compound, space group, method, bulk modulus [GPa], measured
Mo5Se7Te3, Cm, PET-OMAD-S+D3(BJ) (machine-learned potential), 70, -
Nb₂Mn intermetallic, P-3m1, PBE, 191, -
LuScAsP, I-4m2, PET-MAD-S 1.6 (machine-learned potential), 91, -
In3P2Sb, I-4m2, r2SCAN, 58, -
SnGe2Si9, Cm, PET-OMAD-S (machine-learned potential), 78, -
Y₂Sc₂AlN₅ (yttrium scandium aluminum nitride), Cm, PBE, 165, -
Ba2SrZr2SnO9, Cmmm, MACE-MPA-0 (machine-learned potential), 144, -
body-centered cubic Nb, -, PET-OMAD-S (machine-learned potential), 147, bulk modulus = 168 GPa (bcc)
InGa5P6, Cm, PBEsol, 81, -
ordered Zr₀.₅Ti₀.₅AlSb, F222, rev-vdW-DF2, 90, -
CoPt₂Ni intermetallic, Pmmm, PET-OMat-S (machine-learned potential), 189, -
ordered ThAs₀.₇₅P₀.₂₅, Im-3m, PET-MAD-S 1.6 (machine-learned potential), 85, -
Li₃InCo₂O₆ (lithium indium cobalt oxide), C2/m, revPBE, 112, -
Ti₂TaVSi₈ (titanium tantalum vanadium silicide), C222, SevenNet-l3i5 (machine-learned potential), 157, -
RuCoGaAl intermetallic, P4mm, SevenNet-0 (machine-learned potential), 198, -
In₂AlPAs₂, Cm, PBE, 59, -